DFT results

Ba3WO6 (barium tungsten oxide) (space group R-3); r2SCAN meta-GGA; electron density-of-states effective mass: 2.3 mₑ; N_C (300 K): 8.9e+19 cm⁻³; CB1–CB2 separation: 0.22 eV; m_h*: 8.4 mₑ; effective hole mass for density of states calculations: 15 mₑ; 300 K effective density of valence-band states N_V: 1.5e+21 cm⁻³
Ca3Sn2Si4O14 (space group C2/c); r2SCAN meta-GGA; electron density-of-states effective mass: 2.1 mₑ; N_C (300 K): 7.4e+19 cm⁻³; CB1–CB2 separation: 0.14 eV; m_h*: 12 mₑ; effective hole mass for density of states calculations: 15 mₑ; 300 K effective density of valence-band states N_V: 1.4e+21 cm⁻³
AgMnH2Cl8 (space group C2/m); r2SCAN+U+rVV10; electron density-of-states effective mass: 11 mₑ; N_C (300 K): 8.6e+20 cm⁻³; energy separation to the next conduction band of the same spin: 0.25 eV; m_h*: 3.4 mₑ; effective hole mass for density of states calculations: 8.8 mₑ; 300 K effective density of valence-band states N_V: 6.6e+20 cm⁻³
SrAl2Te4 (strontium aluminum telluride) (space group I422); r2SCAN+rVV10; electron density-of-states effective mass: 0.30 mₑ; N_C (300 K): 4.1e+18 cm⁻³; CB1–CB2 separation: 1.49 eV; m_h*: 0.58 mₑ; effective hole mass for density of states calculations: 1.3 mₑ; 300 K effective density of valence-band states N_V: 3.6e+19 cm⁻³
C11H10O2 (space group P-1); r2SCAN+rVV10; electron density-of-states effective mass: 11 mₑ; N_C (300 K): 8.8e+20 cm⁻³; CB1–CB2 separation: 0.08 eV; m_h*: 6.2 mₑ; effective hole mass for density of states calculations: 11 mₑ; 300 K effective density of valence-band states N_V: 9.3e+20 cm⁻³
BaSr(O2)2 (space group C2/m); r2SCAN meta-GGA; electron density-of-states effective mass: 2.6 mₑ; N_C (300 K): 1.1e+20 cm⁻³; CB1–CB2 separation: 0.68 eV; m_h*: 3.1 mₑ; effective hole mass for density of states calculations: 7.5 mₑ; 300 K effective density of valence-band states N_V: 5.2e+20 cm⁻³
Ba5B4O10F2 (space group C2/c); r2SCAN meta-GGA; electron density-of-states effective mass: 1.0 mₑ; N_C (300 K): 2.7e+19 cm⁻³; CB1–CB2 separation: 0.23 eV; m_h*: 6.8 mₑ; effective hole mass for density of states calculations: 5.8 mₑ; 300 K effective density of valence-band states N_V: 3.5e+20 cm⁻³
C30H8F10N4 (space group P-1); r2SCAN+rVV10; electron density-of-states effective mass: 4.7 mₑ; N_C (300 K): 2.6e+20 cm⁻³; CB1–CB2 separation: 0.23 eV; m_h*: 3.2 mₑ; effective hole mass for density of states calculations: 5.6 mₑ; 300 K effective density of valence-band states N_V: 3.3e+20 cm⁻³